Simulation summary

We ran CCSD(T)//PBE0-D3(BJ) on the gas-phase reaction [SnMe2]2 → 2 SnMe2 and found that its reaction enthalpy for dissociation at 298 K is 119.0 kJ mol⁻¹.
When the gas-phase reaction [Nb(OEt)5]2 → 2 Nb(OEt)5 is calculated with ωB97M-V//PBE0-D3(BJ) (remark: not checked against measurements), the reaction enthalpy for dissociation at 298 K is 157.2 kJ mol⁻¹, the reaction free energy at 298 K and 1 bar is 81 kJ mol⁻¹, the reaction free energy at 500 K and 1 bar is 31 kJ mol⁻¹ and the reaction free energy at 700 K and 1 bar is -18 kJ mol⁻¹.